DFT results

Ba2Pd6GaAl (R-3), (11-20) surface, 10.0 Å film; HISS; DOS near EF (about ±0.2 eV): 0.283 states/eV per atom
Ti2VSn (P4/mmm), (110) surface, 9.3 Å film; HSE03; DOS near EF (about ±0.2 eV): 0.931 states/eV per atom
Sc2PdCu2, (110) film, about 12 Å thick (on the ordered crystal's own axes), with Au for the outermost Cu; GGA-PBEsol; DOS near EF (about ±0.2 eV): 0.590 states/eV per atom
La6In2Sb, (10-10) film, about 8 Å thick (on the ordered crystal's own axes), with Ga for the outermost In; GGA-PBEsol (remark: doubtful); DOS near EF (about ±0.2 eV): 1.503 states/eV per atom
Ga2Mg6Pt(10-10) (No. 189), film thickness 13.4 Å; r²SCAN (remark: doubtful); DOS near EF (about ±0.2 eV): 0.334 states/eV per atom
In2Rh2Zn(100) (No. 127), film thickness 6.5 Å; HSE; DOS near EF (about ±0.2 eV): 0.607 states/eV per atom
Ga4MoRh5 (No. 123); r2SCAN+rVV10; DOS near EF (about ±0.2 eV): 0.439 states/eV per atom
Ru4VZr5 (No. 123); HISS (remark: not the ground state; doubtful); DOS near EF (about ±0.2 eV): 0.371 states/eV per atom
Ag2Au7(10-10) (No. 162), film thickness 8.6 Å; r2SCAN+D4+SOC (remark: doubtful); DOS near EF (about ±0.2 eV): 0.219 states/eV per atom
Heusler ErPd2Sn(110), film thickness 7.1 Å; GGA-PBEsol; DOS near EF (about ±0.2 eV): 2.047 states/eV per atom; spin polarisation in the vicinity of the Fermi level: -76.54 %; max. atomic spin moment ms: 2.634 Bohr magnetons
CuNb2(101) (No. 140), film thickness 9.5 Å; DFT-LDA; DOS near EF (about ±0.2 eV): 1.168 states/eV per atom
Mn2Fe3Al4 (P-3m1), (10-10) surface, 7.1 Å film; PBEsol+SOC; DOS near EF (about ±0.2 eV): 0.840 states/eV per atom; max. atomic spin moment ms: 3.518 Bohr magnetons; largest absolute orbital contribution to an atom's magnetic moment: 0.049 Bohr magnetons
AsBa2(110) (No. 225), film thickness 13.6 Å; r²SCAN; DOS near EF (about ±0.2 eV): 0.719 states/eV per atom
Al2Co3Mo3(10-10) (No. 155), film thickness 6.0 Å; optB88-vdW; DOS near EF (about ±0.2 eV): 1.173 states/eV per atom
Ag5In4 (No. 2); GGA-PBEsol; DOS near EF (about ±0.2 eV): 0.323 states/eV per atom
C2FeSc2(001) (No. 12), film thickness 10.8 Å; HSE; DOS near EF (about ±0.2 eV): 0.286 states/eV per atom; spin polarisation in the vicinity of the Fermi level: 0.97 %; max. atomic spin moment ms: 2.322 Bohr magnetons
FeLa2RuSi4 (No. 38); HSE; DOS near EF (about ±0.2 eV): 0.344 states/eV per atom
MoNbW4(100) (No. 35), film thickness 9.5 Å; HISS; DOS near EF (about ±0.2 eV): 0.514 states/eV per atom
In2Se, (001)-oriented film, ~9 Å thick, outermost In replaced by Li; r²SCAN; DOS near EF (about ±0.2 eV): 0.110 states/eV per atom
NiPt(001) (No. 141), film thickness 7.6 Å; DFT-LDA; DOS near EF (about ±0.2 eV): 1.766 states/eV per atom; spin polarisation in the vicinity of the Fermi level: -31.74 %; max. atomic spin moment ms: 0.715 Bohr magnetons; magnetocrystalline anisotropy energy (positive for an easy axis): -1.351 meV atom⁻¹; MAE per unit area of the film (positive for easy axis): -12.97 mJ/m²; orbital moment of the most magnetic element: 0.019 Bohr magnetons
Ag4Cu(001) (No. 15), film thickness 4.6 Å; DFT-LDA (remark: doubtful); DOS near EF (about ±0.2 eV): 0.264 states/eV per atom
CaAg2Sn (Pmmn); GGA-PBEsol; DOS near EF (about ±0.2 eV): 0.245 states/eV per atom
Hf2ZrTiTe8 (C2/m), sheet, 2 layers; DFT-LDA; DOS near EF (about ±0.2 eV): 0.304 states/eV per atom
Y2FeNiGe4 (Amm2); r²SCAN; DOS near EF (about ±0.2 eV): 0.571 states/eV per atom
BaPt4Si4(001) (No. 87), film thickness 6.9 Å; optB88-vdW; DOS near EF (about ±0.2 eV): 0.431 states/eV per atom
CoRh2Sb(100) (No. 139), film thickness 5.9 Å; DFT-LDA; DOS near EF (about ±0.2 eV): 1.504 states/eV per atom; spin polarisation in the vicinity of the Fermi level: -52.04 %; max. atomic spin moment ms: 1.735 Bohr magnetons
MoNb7(100) (No. 139), film thickness 9.2 Å; GGA-PBEsol; DOS near EF (about ±0.2 eV): 1.151 states/eV per atom
Zr8NO2 (P-3m1), (10-10) surface, 5.8 Å film; r²SCAN; DOS near EF (about ±0.2 eV): 1.010 states/eV per atom
O2V(100) (No. 2), film thickness 9.2 Å; GGA-PBEsol; DOS near EF (about ±0.2 eV): 0.416 states/eV per atom; spin polarisation in the vicinity of the Fermi level: 97.18 %; max. atomic spin moment ms: 0.903 Bohr magnetons
NbV5 (No. 164); r²SCAN; DOS near EF (about ±0.2 eV): 1.534 states/eV per atom
BaSr2Ca4 (P3m1), (11-20) surface, 4.0 Å film; GGA-PBEsol (remark: doubtful); DOS near EF (about ±0.2 eV): 1.614 states/eV per atom
C3Hf2V(10-10) (No. 164), film thickness 10.9 Å; r²SCAN; DOS near EF (about ±0.2 eV): 0.472 states/eV per atom